The reaction Si-H* + AlEt3 → Si-AlEt2* + C2H6 (ligand exchange on a hydrogen-ended surface) on Si(100)-(2×1), with one H on each dimer atom (1.18 nm² cell) was studied in r2SCAN+rVV10, where its ΔE_ZPE of the intrinsic activation barrier (adsorbed state → TS) equals -0.01 eV, its zero-point energy correction to the transition-state energy relative to the separated reactants equals 0.01 eV, its change in zero-point energy on adsorption, before reaction equals 0.02 eV and its ΔZPE of reaction (separated reactants → separated products) equals 0.09 eV.
Within r2SCAN+rVV10, one H2O molecule in Al2O3 with an amorphous structure (site of lowest insertion energy in one supercell, nearest atom of the unperturbed glass 2 Å from its center, tightest contact H–O 1.42 Å) (remark: not checked against measurements; a learned potential made the glass; for the intact gas, which may also react with the glass) is found to have a binding energy of the dissolved species in the host (free gas as zero, negative if bound) of -0.94 eV and a zero-point energy correction to the solution energy of 0.12 eV.
An O atom (bonded to 4 In; to 4 In and 1 Zn without the defect; 2.56 Å from the defect) at an O vacancy holding two H (charge +2; as one H on metal and a hydroxyl; the missing O was bonded to 2 In and 1 Ga; nearest metals Ga at 1.9 Å, In at 2.0 Å, In at 2.3 Å, Ga at 3.3 Å and Zn at 3.6 Å) in InGaZnO4 (amorphous, quench rate = 3 K/ps) was studied in HSE06 on r2SCAN geometries (remark: such values missed their lab check; a learned potential made the glass; the sign means little, as η is near 1), where its ¹⁷O C_Q equals 3.40 MHz.
the gas-phase dissociative ionization e⁻ + ZnH(OEt) → ZnH + OEt⁺ (rearranged) + 2 e⁻ was studied in PBE0-D3(BJ)//ωB97X-D3(BJ) (remark: not checked against measurements), where its thermodynamic threshold (T = 0 K) equals 9.88 eV.